Calculated properties

Crystal & System & Functional & Shortest K–As bond length, q = 0 [Å] & K dopant offset from the lattice site at q = 0 [Å] & Shortest K–As bond length, q = -1 [Å] & K dopant offset from the lattice site at q = -1 [Å] & Shortest K–As bond length, q = -2 [Å] & K dopant offset from the lattice site at q = -2 [Å] \\
\hline
aluminium arsenide (AlAs) & potassium-on-aluminum substitution & HSE06 & 2.91 & 1.23 & 2.80 & 1.07 & 2.82 & 0.99 \\